Simulation summary

Formula; Space group; Functional; Result
PdPtNi₂ intermetallic; P4/mmm; r2SCAN meta-GGA; "density 13.37 g/cm³; mean distance to the nearest neighbour 2.611 Å; lattice constant a 3.827 Å; lattice constant c 3.553 Å; mean distance from the Pd site to its 12 nearest neighbours 2.643 Å"
BeGeAs2; I-42d; r2SCAN meta-GGA; "density 4.859 g/cm³; mean distance to the nearest neighbour 2.301 Å; lattice constant a 5.400 Å; lattice constant c 10.85 Å; mean distance from the Be site to its 4 nearest neighbours 2.257 Å"
Al3As2Sb; Imm2; r2SCAN meta-GGA; "density 3.915 g/cm³; mean distance to the nearest neighbour 2.492 Å; lattice constant a 4.133 Å; lattice constant b 12.39 Å; lattice constant c 5.838 Å; mean distance from the Al site to its 4 nearest neighbours 2.532 Å"
MoTeSe; Cm; r2SCAN+rVV10; "density 7.161 g/cm³; mean distance to the nearest neighbour 2.591 Å; lattice constant a 14.00 Å; lattice constant b 3.425 Å; lattice constant c 10.41 Å; β of the conventional cell 122.5 °"